Simulation summary

underdense amorphous InGaZnO4 of density 4.75 g/cm³, O atom (bonded to 2 In, 1 Ga and 1 Zn; 3.03 Å from the defect) at an O vacancy (charge 0; the missing O was bonded to 1 In and 3 Zn; nearest metals Zn at 1.6 Å, In at 1.6 Å, Zn at 2.3 Å, Zn at 3.0 Å and Zn at 3.1 Å) by HSE06 on r2SCAN geometries (remark: such values missed their lab check; a learned potential made the glass; includes a lasting rearrangement of the glass) => ¹⁷O quadrupolar coupling constant C_Q 3.85 MHz